Simulation summary

* rhombohedral copper chromium disulfide (space group R-3m): GGA-PBE (remark: doubtful: it includes the strain energy of another functional's geometry) formation energy -0.5 eV/atom
* YGaAl2N4 (space group P3m1): r²SCAN (remark: doubtful: it includes the strain energy of another functional's geometry) formation energy -1.2 eV/atom
* rhombohedral Sc$_{2}$BiAlO$_{6}$ (space group R3): SevenNet-0 (machine-learned potential) formation energy -2.8 eV/atom
* orthorhombic HfNb$_{7}$N$_{8}$ (space group Pmmm): PET-OMAD-S (machine-learned potential) formation energy -1.3 eV/atom
* orthorhombic TiTaSiGe (space group Pmmm): GGA-PBEsol formation energy -0.4 eV/atom
* tetragonal LaBiAl$_{2}$O$_{6}$ (space group P4/nbm): GGA-PBEsol formation energy -2.8 eV/atom
* rhombohedral Zn$_{7}$S$_{4}$Se$_{3}$ (space group R3m), R3m ordering, 43% unlike pairs: PET-OMat-S+D3(BJ) (machine-learned potential) formation energy -0.8 eV/atom
* monoclinic TaPtS$_{4}$ (space group P2/m): SevenNet-l3i5 (machine-learned potential) (remark: doubtful: it includes the strain energy of another functional's geometry) formation energy -0.7 eV/atom
* Fe4GeSi3 (space group R3): r²SCAN (remark: doubtful: it includes the strain energy of another functional's geometry) formation energy -0.2 eV/atom
* tetragonal Ca$_{2}$FeNbO$_{6}$ (space group P4/mmm): r²SCAN (remark: doubtful: it includes the strain energy of another functional's geometry) formation energy -2.8 eV/atom
* tetragonal BaSrIrO$_{4}$ (space group I4mm): PW91 (remark: doubtful: it includes the strain energy of another functional's geometry) formation energy -2.1 eV/atom
* orthorhombic ditantalum pentoxide (space group Pmm2): r²SCAN (remark: doubtful: it includes the strain energy of another functional's geometry) formation energy -3.1 eV/atom; vs experiment: Ta2O5 (phase not stated): formation enthalpy = -486 kcal/mol (298 K)